Calculated properties

- platinum diphosphide (space group #164): PBE+D3(BJ) (remark: without LO-TO splitting) ω_max(Γ) 318 cm^-1